Calculated properties

Within r2SCAN meta-GGA, RuRhAl5Si in P-6m2 is found to have a formation energy per atom of -0.59 eV per atom.
orthorhombic CdAlSbSe in Pmn2_1, #31 (donors: 5, acceptors: 5, bias: 0.3) was studied in HSE06 with spin-orbit coupling, where its calculated offset of the lowest direct gap above the band gap equals 0.00 eV and its n-side electron DOS mass equals 0.15 m_e.
Within HSE06+D3, Ga2As2H2ICl in Pm is found to have a calculated smallest direct gap of 1.62 eV, a bandgap calculated with spin–orbit coupling (SOC) of 1.51 eV, a D_calc of 4.19 g/cm3 and a decomposition energy ΔE_d (compound minus competing phases) of 55 meV per atom.
monoclinic HfTi2B6 in C2/m, #12 was studied in r²SCAN+rVV10, where its D_calc equals 6.97 g/cm3, its decomposition energy ΔE_d (compound minus competing phases) equals 25 meV per atom, its E_coh equals 7.13 eV per atom and its DOS at the Fermi level equals 0.12 per eV per atom.
orthorhombic SrPbO3 was studied in r2SCAN meta-GGA, where its D_calc equals 7.70 g/cm3, its decomposition energy ΔE_d (compound minus competing phases) equals -21 meV per atom and its E_coh equals 4.53 eV per atom. When SrPbO3 (Pnma) is measured, the density is 7.828 g/cm³ (perovskite, from unit-cell volume).
Within r2SCAN meta-GGA, trigonal CaSn5 in P-3m1, #164 is found to have a volume per atom of 27.0 A^3/atom.
Within Boltzmann equation in r²SCAN+rVV10, rhombohedral MgPo in R-3m, #166 (temperature: 300) is found to have a Tr(κ_L)/3 at 300 K from DFT (r2SCAN) and the Boltzmann transport equation of 1.67 W/(m·K), a lowest directional κ_L at 300 K (r2SCAN, phonon BTE) of 1.57 W/(m·K), a lattice thermal conductivity anisotropy ratio κ_max/κ_min at 300 K (BTE, r2SCAN) of 1.18, a mean relative spectral width of the phonon modes at 300 K from Boltzmann transport theory at the r²SCAN level of 7.49 % and an off-diagonal share of the lattice thermal conductivity at 300 K from r2SCAN Boltzmann transport of 10.38 %.
Within r2SCAN meta-GGA, monoclinic Zn2Ga2O5 in Cm, #8 is found to have a volume per atom of 13.3 A^3/atom.
Within AMSET without the carriers' screening of phonons (r²SCAN's bands fitted to HSE06's, with spin-orbit coupling), tetragonal InGaTe5 in I-4, #82 (temperature: 600, bands: hse06, carriers: electrons, doping: 19) is found to have a μ_n at 600 K from AMSET of 51 cm²/(V s), an AMSET-calculated n-type mobility at 600 K along the axis with the second-highest mobility of 38 cm²/(V s), a fraction of electron scattering due to polar phonons in the pure crystal at 600 K of 95 %, a 1/τ_POP (electrons, pure crystal, 600 K) of 95.7 per ps, an AMSET carrier mobility at an n-type doping level of 10¹⁹ cm⁻³ and T = 600 K of 46 cm²/(V s) and an electrical conductivity at an electron concentration of 10¹⁹ cm⁻³ and 600 K (AMSET) of 73 S/cm.
tetragonal Fe3Te in P4/nmm, #129 (double counting: fixed, bands: r2scan, kelvin: 600) was studied in r²SCAN+DMFT at 600 K with a fixed double counting, where its resistivity change with the assumed scattering rate scaled by 0.1 equals 2 %, its thermoelectric power factor S²σ of the paramagnetic phase at 600 K from DMFT equals 0.1 μW/(cm K²) and its κ_e(600 K) from paramagnetic DMFT equals 6.9 W/(m·K).
Within r²SCAN+U, orthorhombic AgCu3O2 in Cmce, #64 is found to have a B_0 of 94 GPa.
tetragonal Bi4Au2O9 in P-42_1c, #114 was studied in r2SCAN meta-GGA, where its B_0 equals 65 GPa.